Crystal; Symmetry; System; Functional; Result
tin lead titanium oxide (SnPbTi2O6); P4mm; -; PBEsol; "min. optical phonon freq. at Γ (imag. as negative) 31.05 cm-1; relative permittivity εr (electronic contribution, averaged over directions) 6.812; long-wavelength refractive index n∞ averaged over polarisation directions 2.610; birefringence Δn (ne − no) -0.063"
Pt-Au compound PtAu4; I4/m; biaxially strained by -0.75% in the (100) plane; EAM (force field); "strain energy Es 0.980 meV/atom; average in-plane stress (σxx + σyy)/2 (tensile > 0) -1.165 GPa"